Computed values

With r²SCAN+rVV10, we obtain for copper (110) surface, bare before adsorption, with 2.8 × 10¹⁴ I atoms/cm² adsorbed (0.72 nm² cell) (remark: from a provisional projection) an average I–Cu ICOHP of added I bonded to 4 Cu of -0.82 eV and a mean iodine–copper bond order (ICOBI) for added iodine bound to 4 Cu of 0.14.